DFT results

crystal, space group, theory, result
PbSO4, I41/a, r²SCAN, volume per atom 13.2 Å3/atom
BaGd2O2F4, P-3m1, PBE, largest atomic magnetic moment 6.78 μ_B; μ_0M_s 0.00 T; E(lowest non-FM order) − E(FM) -5 meV per magnetic atom
Cs2Pt3Se4, Fmmm, r²SCAN+rVV10, theoretical energy gap 1.44 eV
Ra2CrTaO6, Fm-3m, r²SCAN+U, mass density 9.51 g/cm3; formation energy with respect to competing phases -37 meV per atom
Eu2IrPd, Fm-3m, r²SCAN, largest atomic magnetic moment 6.62 μ_B; μ_0M_s 1.75 T; spin polarization ratio at the Fermi energy (absolute value) 82 %; E(lowest non-FM order) − E(FM) 8 meV per magnetic atom
Na2WTcO6, P-1, r²SCAN+U, mass density 6.24 g/cm3
Pb3(PF6)F5, P1, LDA, mass density 7.09 g/cm3
NaGa4, I4/mmm, r²SCAN, mass density 5.12 g/cm3; formation energy with respect to competing phases -33 meV per atom; E_coh per atom 2.67 eV atom⁻¹; density of states at the Fermi energy 0.18 per eV per atom
KTi2VO6, C2/m, r²SCAN+rVV10, heat of formation -3.04 eV atom⁻¹
Ce2CdN2Te2, P42/nmc, r²SCAN+rVV10, shear modulus 32 GPa; Young's modulus 84 GPa
Sc3SnB5, P-6m2, PBE, compression modulus 138 GPa
CdBrF, Imma, r²SCAN, heat of formation -1.73 eV atom⁻¹